Q: What does r²SCAN give for tetragonal Y4UPd15 [P4/mmm, tetragonal]?
A: The energy of the cheapest swap of two unlike atoms is -0.38 eV.

Task: estimate the r²SCAN result for tetragonal MnPt4 [I4/m, tetragonal].
Answer: largest atomic moment 4.07 μB, magnetisation 0.00 T, size of the spin polarisation at Fermi level 0.00 % and lead of parallel spins over the best other order -74 meV per magnetic atom

Q: What does r²SCAN+rVV10 give for K2HfSe3 [Cmc21]?
A: The static permittivity that screens a point charge is 8.5.

Q: What does r²SCAN give for monoclinic FeMo17N36(10-1) surface [Cm, monoclinic]?
A: The surface energy is 2.22 J/m².

Q: What does r²SCANh give for cubic Al8As7N [F-43m, cubic]?
A: The volume is 20.8 Å³ per atom.

Task: estimate the r²SCAN result for Nb2Co3Ga [P63/mmc].
Answer: volume 13.7 Å³ per atom

Q: What does HSE give for FeVTe2 [P-3m1]?
A: The net magnetic moment is 0.00 μB per atom.

Q: What does HSE give for Ca11Si9As16 [P1]?
A: The volume is 23.6 Å³ per atom.

Q: What does r²SCAN give for Ba2Hf7O16 [R-3]?
A: The volume is 12.9 Å³ per atom.

Q: What does r²SCAN+rVV10 give for hexagonal BaPd3Cu2(21-30) surface [P6/mmm, hexagonal] (remark: perhaps lowered by a distortion)?
A: The surface energy is 1.48 J/m².

Task: estimate the r²SCAN result for cubic Fe2CoAl [F-43m, cubic].
Answer: formation energy -0.22 eV per atom

Q: What does r²SCAN give for tetragonal La4Bi3Te [I4/mmm, tetragonal]?
A: The formation energy is -1.47 eV per atom.